With the study of a defect (r²SCAN, against HSE06's band edges), we obtain for interstitial H in La3RhO6 (R-3) a defect's formation energy in mid-gap, under the growth that favours it of 1.18 eV.

With r²SCAN, with the LDA for the positron, we obtain for spinel cobalt rhodite a positron lifetime in the perfect crystal of 144.3 ps.

Calculations on the (10-11) surface plane of indium hydroxide (In(OH)3) (R-3, rhombohedral) with r2SCAN yield a surface energy of 0.83 J/m².

Calculations on V6GeSi (201) (Pm-3, cubic) with r2SCAN yield a surface energy of 2.56 J/m².